Computed values

## low-density a-InGaZnO₄ (ρ = 4.75 g/cm³), Ga atom (bonded to 4 O; 3.88 Å from the defect) at an O vacancy (charge 0; the missing O was bonded to 2 In and 1 Ga; nearest metals Ga at 1.4 Å, In at 1.7 Å, In at 2.3 Å, Ga at 3.3 Å and Zn at 3.8 Å)
LAK on r2SCAN geometries results
remark: such values missed their lab check; a learned potential made the glass; the sign means little, as η is near 1
⁷¹Ga quadrupole coupling C_Q (eQV_zz/h): 22.3 MHz

## Ga₂O₃ in the amorphous state, Ga atom (bonded to 4 O; 3.64 Å from the defect) at an O vacancy holding one H (charge +1; as H on metal; the missing O was bonded to 4 Ga; nearest metals Ga at 1.8 Å, Ga at 2.1 Å, Ga at 2.2 Å, Ga at 2.3 Å and Ga at 3.4 Å)
LAK on r2SCAN geometries results
remark: such values missed their lab check; a learned potential made the glass
⁷¹Ga quadrupole coupling C_Q (eQV_zz/h): -17.4 MHz